Crystal & Space group & Method & Result \\
\hline
orthorhombic Nb₆TaHf & Amm2 & r²SCAN & 5d orbital population per Hf atom (occupied states) 2.9; occupied Hf 5d band centre relative to EF -1.70 eV; 5d orbital population per Ta atom (occupied states) 3.9; occupied Ta 5d band centre relative to EF -1.63 eV; 4d orbital population per Nb atom (occupied states) 4.3; occupied Nb 4d band centre relative to EF -1.64 eV \\
triclinic V₂Lu₂O₇ & P1 & r²SCAN+U & 2p orbital population per O atom (occupied states) 4.9; O 2p-band center vs. VBM (occupied states) -4.69 eV \\
cubic IrRuZrHf & F4̄3m & r²SCAN & 5d orbital population per Hf atom (occupied states) 2.9; occupied Hf 5d band centre relative to EF -3.48 eV; 4d orbital population per Zr atom (occupied states) 2.9; occupied Zr 4d band centre relative to EF -3.48 eV; 4d orbital population per Ru atom (occupied states) 7.4; occupied Ru 4d band centre relative to EF -2.96 eV \\
monoclinic CoTi₂O₁₀P₂ & P2₁/c & r²SCAN+U & 2p orbital population per O atom (occupied states) 5.0; O 2p-band center vs. VBM (occupied states) -3.37 eV \\
orthorhombic In₂Au₄Y₃ & Amm2 & r²SCAN & 5p orbital population per In atom (occupied states) 2.4; occupied In 5p band centre relative to EF -2.79 eV \\
cubic RuW₃ & Pm3̄n & r²SCAN & 5d orbital population per W atom (occupied states) 4.9; occupied W 5d band centre relative to EF -3.20 eV; 4d orbital population per Ru atom (occupied states) 7.2; occupied Ru 4d band centre relative to EF -3.39 eV \\
monoclinic InBa₅ & C2/m & r²SCAN & 5p orbital population per Ba atom (occupied states) 6.0; occupied Ba 5p band centre relative to EF -14.64 eV; 5s orbital population per In atom (occupied states) 1.8; occupied In 5s band centre relative to EF -4.99 eV; 5p orbital population per In atom (occupied states) 3.3; occupied In 5p band centre relative to EF -0.88 eV \\
hexagonal Al₃CrLa₃Ge₂ & P6̄2m & r²SCAN & 3p orbital population per Al atom (occupied states) 2.0; occupied Al 3p band centre relative to EF -2.69 eV; 4s orbital population per Ge atom (occupied states) 1.3; occupied Ge 4s band centre relative to EF -8.43 eV; 4p orbital population per Ge atom (occupied states) 2.9; occupied Ge 4p band centre relative to EF -2.27 eV \\
rhombohedral ZnY₂Te & R3̄m & r²SCAN+rVV10 & 5p orbital population per Te atom (occupied states) 4.5; occupied Te 5p band centre relative to EF -3.82 eV \\
Cs2HfTe3O12 & R-3m & r²SCAN & 5p orbital population per Te atom (occupied states) 1.2; Te 5p-band center vs. VBM (occupied states) -5.59 eV; 2p orbital population per O atom (occupied states) 5.0; O 2p-band center vs. VBM (occupied states) -2.20 eV \\
triclinic Bi₂K₄O₅ & P1̄ & r²SCAN & 3p orbital population per K atom (occupied states) 6.0; K 3p-band center vs. VBM (occupied states) -12.34 eV; 6s orbital population per Bi atom (occupied states) 1.5; Bi 6s-band center vs. VBM (occupied states) -8.28 eV; 6p orbital population per Bi atom (occupied states) 1.7; Bi 6p-band center vs. VBM (occupied states) -2.60 eV \\
La2Pt3InSi4 & P-4m2 & r²SCAN & 5d orbital population per La atom (occupied states) 2.3; occupied La 5d band centre relative to EF -2.93 eV; 4f orbital population per La atom (occupied states) 0.2; occupied La 4f band centre relative to EF -2.06 eV; 5d orbital population per Pt atom (occupied states) 8.9; occupied Pt 5d band centre relative to EF -4.24 eV \\
lintisite (Na₃LiTi₂Si₄O₁₄·2H₂O) & - & r²SCAN & 2p orbital population per O atom (occupied states) 5.1; O 2p-band center vs. VBM (occupied states) -2.30 eV \\
orthorhombic ZrLiCsS₃ & Cmcm & r²SCAN & 5p orbital population per Cs atom (occupied states) 6.0; Cs 5p-band center vs. VBM (occupied states) -7.62 eV; 4d orbital population per Zr atom (occupied states) 2.6; 3p orbital population per S atom (occupied states) 4.9; S 3p-band center vs. VBM (occupied states) -1.75 eV \\
YMgSn3 & Pbcm & r²SCAN & 4d orbital population per Y atom (occupied states) 2.3; occupied Y 4d band centre relative to EF -2.12 eV; 5s orbital population per Sn atom (occupied states) 1.5; occupied Sn 5s band centre relative to EF -7.16 eV; 5p orbital population per Sn atom (occupied states) 2.9; occupied Sn 5p band centre relative to EF -2.54 eV \\
tetragonal YLi₂AsO & P4/mmm & r²SCAN & 2p orbital population per O atom (occupied states) 5.2; O 2p-band center vs. VBM (occupied states) -3.94 eV \\
orthorhombic FeVTi & Cmcm & r²SCAN & 3d orbital population per Ti atom (occupied states) 3.0; occupied Ti 3d band centre relative to EF -1.71 eV; 3d orbital population per V atom (occupied states) 3.9; occupied V 3d band centre relative to EF -1.69 eV; 3d orbital population per Fe atom (occupied states) 6.9; occupied Fe 3d band centre relative to EF -2.14 eV \\
rhombohedral Pd₂KO₃ & R3̄m & r²SCAN & 3p orbital population per K atom (occupied states) 6.0; K 3p-band center vs. VBM (occupied states) -13.77 eV; 4d orbital population per Pd atom (occupied states) 8.4; Pd 4d-band center vs. VBM (occupied states) -3.12 eV; 2p orbital population per O atom (occupied states) 4.9; O 2p-band center vs. VBM (occupied states) -4.54 eV \\
tetragonal Bi₂Ni₄Hf₃Sb₂ & I4̄2m & r²SCAN & 6p orbital population per Bi atom (occupied states) 3.7; Bi 6p-band center vs. VBM (occupied states) -2.99 eV; 5s orbital population per Sb atom (occupied states) 1.5; Sb 5s-band center vs. VBM (occupied states) -10.14 eV; 5p orbital population per Sb atom (occupied states) 3.7; Sb 5p-band center vs. VBM (occupied states) -3.59 eV \\
tetragonal Ga₃Cu₄La₂Ge & P4̄m2 & r²SCAN & 4p orbital population per Ge atom (occupied states) 3.0; occupied Ge 4p band centre relative to EF -3.13 eV \\
tetragonal Ru₂CsAs₂ & I4/mmm & r²SCAN & 5p orbital population per Cs atom (occupied states) 6.0; occupied Cs 5p band centre relative to EF -9.30 eV; 4d orbital population per Ru atom (occupied states) 7.4; occupied Ru 4d band centre relative to EF -2.13 eV; 4s orbital population per As atom (occupied states) 1.6; occupied As 4s band centre relative to EF -11.14 eV \\
C11H15N5OS2 & P-1 & r²SCAN+rVV10 & 2p orbital population per C atom (occupied states) 2.7; C 2p-band center vs. VBM (occupied states) -4.79 eV; 1s orbital population per H atom (occupied states) 0.7; H 1s-band center vs. VBM (occupied states) -5.21 eV; 2p orbital population per O atom (occupied states) 4.6; O 2p-band center vs. VBM (occupied states) -3.40 eV \\
orthorhombic In₅Rh & Pmma & r²SCAN & 4d orbital population per Rh atom (occupied states) 8.5; occupied Rh 4d band centre relative to EF -2.56 eV; 5s orbital population per In atom (occupied states) 1.1; occupied In 5s band centre relative to EF -5.29 eV; 5p orbital population per In atom (occupied states) 1.8; occupied In 5p band centre relative to EF -3.54 eV \\
monoclinic Y₃TeBr₇ & Cm & r²SCAN+rVV10 & 4d orbital population per Y atom (occupied states) 1.7; 5s orbital population per Te atom (occupied states) 1.8; Te 5s-band center vs. VBM (occupied states) -9.12 eV; 5p orbital population per Te atom (occupied states) 4.5; Te 5p-band center vs. VBM (occupied states) -0.44 eV; 4p orbital population per Br atom (occupied states) 5.4 \\
orthorhombic Mn₂TeO₆ & Pbcm & r²SCAN+U & 3d orbital population per Mn atom (occupied states) 4.9; Mn 3d-band center vs. VBM (occupied states) -4.13 eV; 5s orbital population per Te atom (occupied states) 0.7; Te 5s-band center vs. VBM (occupied states) -11.08 eV; 5p orbital population per Te atom (occupied states) 1.2; Te 5p-band center vs. VBM (occupied states) -6.96 eV \\
orthorhombic V₃F₁₀ & Pmma & r²SCAN+U & 3d orbital population per V atom (occupied states) 2.8; occupied V 3d band centre relative to EF -3.27 eV; 2p orbital population per F atom (occupied states) 5.6; occupied F 2p band centre relative to EF -4.94 eV \\
trigonal RuNb₂ & P3̄m1 & r²SCAN & 4d orbital population per Nb atom (occupied states) 4.1; occupied Nb 4d band centre relative to EF -2.61 eV; 4d orbital population per Ru atom (occupied states) 7.2; occupied Ru 4d band centre relative to EF -3.16 eV \\
hexagonal WTiP & P6̄2m & r²SCAN & 3d orbital population per Ti atom (occupied states) 3.0; occupied Ti 3d band centre relative to EF -2.30 eV; 5d orbital population per W atom (occupied states) 5.3; occupied W 5d band centre relative to EF -2.69 eV; 3p orbital population per P atom (occupied states) 3.6; occupied P 3p band centre relative to EF -5.11 eV \\
orthorhombic Ir₃Rh₂V₃ & Immm & r²SCAN & 3d orbital population per V atom (occupied states) 3.8; occupied V 3d band centre relative to EF -2.30 eV; 4d orbital population per Rh atom (occupied states) 8.2; occupied Rh 4d band centre relative to EF -3.19 eV; 5d orbital population per Ir atom (occupied states) 7.9; occupied Ir 5d band centre relative to EF -3.55 eV \\
orthorhombic Sn₂In₃Ca & Cmmm & r²SCAN & 5s orbital population per In atom (occupied states) 1.4; occupied In 5s band centre relative to EF -4.78 eV; 5p orbital population per In atom (occupied states) 2.0; occupied In 5p band centre relative to EF -3.22 eV; 5s orbital population per Sn atom (occupied states) 1.6; occupied Sn 5s band centre relative to EF -6.63 eV \\
monoclinic Ni₄VGe & C2/m & r²SCAN & 3d orbital population per V atom (occupied states) 4.0; occupied V 3d band centre relative to EF -2.41 eV; 3d orbital population per Ni atom (occupied states) 8.9; occupied Ni 3d band centre relative to EF -2.16 eV; 4s orbital population per Ge atom (occupied states) 1.4; occupied Ge 4s band centre relative to EF -10.26 eV \\
monoclinic SnInPt₂Sr & P2₁/m & r²SCAN & 5d orbital population per Pt atom (occupied states) 9.2; occupied Pt 5d band centre relative to EF -3.25 eV; 5s orbital population per In atom (occupied states) 1.4; occupied In 5s band centre relative to EF -5.79 eV; 5p orbital population per In atom (occupied states) 2.2; occupied In 5p band centre relative to EF -2.98 eV \\